First-principles data

crystal; symmetry; theory; incompressibility [GPa]
TaVP; Pnma; DFT (r2SCAN); 241
indium disilicate (In2Si2O7); C2/m; DFT (r2SCAN); 171
K2Ga2Sb2O7; P-3; DFT (r2SCAN); 46
manganese metagermanate ilmenite; -; r2SCAN+U; 184